First-principles data

crystal, space group, case, functional, remark, result
InTeSe, C2/m, -, r2SCAN+rVV10, -, barrier to sliding 10.08 meV/Å²
Pt₃Sc₂Si₅(041) surface, Cmc2₁, -, r²SCAN, -, surface energy 1.26 J/m²
AsTeSe, C2/m, -, G0W0 with spin-orbit coupling, -, calculated band gap 0.54 eV
In2SnTe, I-42d, -, "the study of doping limits (r2SCAN+rVV10, against HSE06's band edges)", -, n-type doping limit below the conduction-band bottom -0.421 eV; p-type doping limit above the valence-band top 0.09 eV
tetragonal scheelite VBiO₄, -, -, r²SCAN, -, net moment 0.00 μB per atom
Ti₂NaSbO₆, P4mm, -, r²SCAN, -, energy of formation -2.62 eV per atom
La2O2Se, P-3m1, -, HSE, -, calculated band gap 3.39 eV
BaBeSiO4, P63, no spin, r²SCAN, -, volume 13.0 Å³ per atom
Ga₂BaO₄(001) surface, P2₁, -, the study of adsorption in HSE06 (starting from r2SCAN's structures), -, adsorption energy of F by HSE06 0.04 eV
Hf₂AlSc₂N₃, P6₃/mmc, -, r²SCAN, the magnetic order is undecided, largest atomic moment 0.05 μB; magnetisation 0.04 T; size of the spin polarisation at Fermi level 25 %
VTa₇Ag₄F₄₈, P1, -, r2SCAN+D4, -, density 5.14 g/cm³; energy above competing phases 0 meV/atom
Be8Cd8Si16BiAs31, P1, -, r²SCAN, -, "electron mass in the lightest direction 0.38 mₑ; electron mass in the heaviest direction 0.43 mₑ; electrons' distance to the next band at their edge 0.02 eV; electrons' least distance to the next band, among the states near their edge 0.02 eV; distance from the electrons' edge to the other spin's 0.00 eV; hole mass in the lightest direction 0.21 mₑ"